Simulation summary

| crystal | space group | theory | cell volume per atom [Å³ per atom] |
|---|---|---|---|
| trigonal CsRb2Cl3 | P-3m1, no. 164 | r²SCAN+rVV10 | 37.1 |
| cubic RuZn7 | Fm-3m, no. 225 | r2SCAN | 13.7 |
| Fe4GaAl5 | Pmmm | r2SCAN | 12.9 |
| orthorhombic Y3Zn3In2 | Cmcm, no. 63 | r2SCAN | 22.8 |